DFT (r2SCAN) predicts that a Ga atom (bonded to 5 O; 2.91 Å from the defect) at interstitial H (charge +1; as a hydroxyl; nearest metals Zn at 2.4 Å, Zn at 2.5 Å, In at 2.6 Å, Ga at 2.9 Å and In at 3.0 Å) in a-InGaZnO4 (cooling rate 3 K/ps) (remark: such values missed their lab check; a learned potential made the glass; includes a lasting rearrangement of the glass) has a C_Q(⁷¹Ga) of -21.6 MHz and an EFG asymmetry parameter η of 0.70.
LAK on r2SCAN geometries gives a Ga atom (bonded to 4 O at 1.83 to 1.89 Å) in amorphous Ga2O3 (a-Ga2O3) (melt-quench model no. 4, without defects) (remark: such values missed their lab check; a learned potential made the glass; the sign means little, as η is near 1) a C_Q(⁷¹Ga) of 10.5 MHz.
DFT (r2SCAN) gives a Ga atom (bonded to 4 O at 1.79 to 1.89 Å) in amorphous InGaZnO_x (In/Ga/Zn molar ratio 1/3/2) (melt-quench model no. 2, without defects) (remark: such values missed their lab check; a learned potential made the glass) a C_Q(⁷¹Ga) of -17.0 MHz and an EFG asymmetry parameter η of 0.57.
LAK on r2SCAN geometries gives a Ga atom (bonded to 5 O; 3.59 Å from the defect) at an O vacancy holding one H (charge +1; as H on metal; the missing O was bonded to 2 Ga and 1 Zn; nearest metals Ga at 1.8 Å, Zn at 2.2 Å, Ga at 2.8 Å, Ga at 3.1 Å and Ga at 3.3 Å) in amorphous Ga-Zn oxide (Ga:Zn = 2:1) (remark: such values missed their lab check; a learned potential made the glass) a C_Q(⁷¹Ga) of 11.1 MHz.
DFT (r2SCAN) predicts that a Ga atom (bonded to 4 O; 2.91 Å from the defect) at interstitial H (charge -1; as a hydroxyl; nearest metals Ga at 2.4 Å, Ga at 2.4 Å, Zn at 2.9 Å, Ga at 2.9 Å and Ga at 3.3 Å) in amorphous ternary oxide containing gallium and zinc in a mole ratio of 5 to 1 (remark: such values missed their lab check; a learned potential made the glass; metals trap two of the electrons, and in HSE06 such forms are almost never as stable as charge +1) has a C_Q(⁷¹Ga) of -16.3 MHz and an EFG asymmetry parameter η of 0.40.
DFT (r2SCAN) predicts that a Ga atom (bonded to 4 O; 3.83 Å from the defect) at an O vacancy holding one H (charge +1; as H on metal; the missing O was bonded to 2 In and 2 Zn; nearest metals Zn at 2.0 Å, In at 2.2 Å, In at 2.2 Å, Zn at 2.5 Å and Zn at 3.5 Å) in amorphous In-Ga-Zn oxide (In:Ga:Zn = 2:1:1) (remark: such values missed their lab check; a learned potential made the glass) has a C_Q(⁷¹Ga) of -19.7 MHz and an EFG asymmetry parameter η of 0.87.
DFT (r2SCAN) predicts that a Ga atom (bonded to 4 O; 3.97 Å from the defect) at an O vacancy holding one H (charge -1; as H on metal; the missing O was bonded to 1 Ga and 2 Zn; nearest metals Ga at 1.5 Å, Zn at 1.7 Å, Zn at 1.8 Å, Zn at 2.7 Å and Ga at 3.3 Å) in amorphous InGaZnO_x (In/Ga/Zn molar ratio 1/3/6) (remark: such values missed their lab check; a learned potential made the glass; metals trap two of the electrons, and in HSE06 such forms are almost never as stable as charge +1) has a C_Q(⁷¹Ga) of -16.8 MHz and an EFG asymmetry parameter η of 0.69.
DFT (r2SCAN) gives a Ga atom (bonded to 4 O; 2.84 Å from the defect) at interstitial H (charge -1; as H on metal; nearest metals Ga at 1.8 Å, In at 1.9 Å, Ga at 2.8 Å, In at 3.1 Å and In at 3.3 Å) in amorphous In-Ga-Zn oxide (In:Ga:Zn = 2:2:1) (remark: such values missed their lab check; a learned potential made the glass; usually not the lowest form at this charge) a C_Q(⁷¹Ga) of -18.9 MHz and an EFG asymmetry parameter η of 0.19.